Within rVV10, TaO2 (space group Pa-3) is found to have a density of states within about 0.4 eV of the Fermi level of 0.832 states/eV per atom.
HfZrN₂ (space group P4/mmm, tetragonal) was studied in r²SCAN, where its density of states within about 0.4 eV of the Fermi level equals 0.300 states/eV per atom.
Hf₂Zr₂Ti₃N₇ (space group R3m, rhombohedral) was studied in GGA-PBEsol, where its density of states within about 0.4 eV of the Fermi level equals 0.339 states/eV per atom.
Within GGA-PBEsol, Co₃PtSi₈ (space group C2/m, monoclinic) is found to have a density of states within about 0.4 eV of the Fermi level of 0.284 states/eV per atom.
TiNb3C2N2 (space group P3m1) (+1% biaxial strain in the (0001) plane, other dimensions held) was studied in r²SCAN, where its density of states within about 0.4 eV of the Fermi level equals 0.483 states/eV per atom, its energy relative to the unstrained cell equals 4.489 meV/atom and its mean in-plane stress, positive in tension equals 6.657 GPa.
Within TPSS, Ba4Bi3 (space group I-43d) (+1.5% biaxial strain in the (111) plane) (remark: doubtful) is found to have a density of states within about 0.4 eV of the Fermi level of 0.633 states/eV per atom.
orthorhombic AgF₂ (uniaxial strain ε = -1% along [100]) was studied in rVV10, where its density of states within about 0.4 eV of the Fermi level equals 0.555 states/eV per atom.
Within GGA-PBE, MoVS₄ (space group P3̄m1, trigonal) is found to have a density of states within about 0.4 eV of the Fermi level of 0.250 states/eV per atom, a spin polarisation near the Fermi level of -20.88 % and a largest spin moment on one atom of 0.792 μB.
Co₃NiGe₂ (space group Pm, monoclinic) (strained +4.5% in shear between [100] and [010]) was studied in GGA-PBEsol, where its density of states within about 0.4 eV of the Fermi level equals 0.949 states/eV per atom, its spin polarisation near the Fermi level equals -23.95 %, its largest spin moment on one atom equals 0.644 μB, its energy relative to the unstrained cell equals 6.188 meV/atom and its shear stress equals 3.850 GPa.
Within rSCAN, Mn₂Al₂PbSi (space group P4mm, tetragonal) (spin-paired calculation) is found to have a density of states within about 0.4 eV of the Fermi level of 0.840 states/eV per atom.
Within rVV10, Nb2Pt3SSe9 (space group P3m1) is found to have a density of states within about 0.4 eV of the Fermi level of 0.411 states/eV per atom.
SiC (space group Pmm2, orthorhombic) ((100) plane strained biaxially by +4.5%, remaining dimensions unchanged) was studied in GGA-PBE, where its density of states within about 0.4 eV of the Fermi level equals 0.149 states/eV per atom.